Crystal	Method	Mo–C distance in the transition state, breaking bond [Å]	Magnitude of the TS imaginary frequency with the slab atoms held fixed [1/cm]	Bader charge on the adsorbate in the transition state (net) [e]	E_ZPE(TS) − E_ZPE(IS) [eV]
reaction Mo(C2H4)Cp2Cl* → MoCp2Cl* + C2H4* on Mo(110)	rev-vdW-DF2	3.08	245	-3.10	-0.04